Computed values

With rev-vdW-DF2//r²SCAN+rVV10, we obtain for the removal of one surface atom as TaH(g) on H-adsorbed cubic TaN(100) (θ = 1.3 H/nm², initially adsorbate-free surface) (0.77 nm² surface cell) (remark: not checked against measurements; an upper bound; the starting surface has a lower form) an E_removal (easiest site found, any ligands from the surface) of 9.17 eV.